At the LAK on r2SCAN geometries level, an O atom (bonded to 1 In and 2 Ga; 3.00 Å from the defect) at an O vacancy (charge 0; the missing O was bonded to 2 Ga and 1 Zn; nearest metals Ga at 1.6 Å, Ga at 1.7 Å, Zn at 2.6 Å, Ga at 3.3 Å and Zn at 3.5 Å) in reduced-density amorphous InGaZnO4 (ρ = 5.24 g cm⁻³) (remark: such values missed their lab check; a learned potential made the glass) shows a ¹⁷O quadrupole coupling C_Q (eQV_zz/h) of 5.06 MHz.